DFT results

compound & system & functional & remark & Ru–Cl separation at the saddle point for the bond that forms [Å] & Ru–C separation at the saddle point for the bond that breaks [Å] & TS imaginary frequency (lower bound) [cm⁻¹] & ZPE contribution to the energy of the transition state measured from the separated reactants [eV] \\
\hline
2×1-reconstructed Si(100) with both atoms of each dimer terminated by one Cl apiece & reaction Ru(dmbd)(CO)3 → Ru(dmbd)(CO)2* + CO (Ru(dmbd)(CO)3 = tricarbonyl(2,3-dimethylbutadiene)ruthenium), 1.18 nm² cell & r²SCAN+rVV10 & the saddle may be that of another motion & 2.98 & 3.24 & 29 & -0.06 \\